| compound | system | functional | remark | qB(reacting O, TS) from Bader charge analysis [e] | qB(reacting H, TS) from Bader charge analysis [e] | qB(reacting Ru, TS) from Bader charge analysis [e] | qB(reacting C, TS) from Bader charge analysis [e] |
|---|---|---|---|---|---|---|---|
| methylated a-SiO2 slab modeling SiOCH, bearing 2.8 Si-CH3 groups and 1.4 OH groups per nm² | reaction O-H* + Ru(tmm)(CO)3 → O-Ru(CO)3(tmm·H)* (Ru(tmm)(CO)3 = tricarbonyl(trimethylenemethane)ruthenium) at a full inhibitor layer of butyl(dimethylamino)dimethylsilane (bound by SiMe2(nBu)(NMe2) + H* → SiC6H15* + C2H7N; 0.7 per nm²), supercell area of 1.45 nm² | r2SCAN+rVV10 | an unconfirmed saddle; one patch of a glass that a learned potential made; the slab may have a lower form | -1.47 | 0.60 | 0.95 | -0.15 |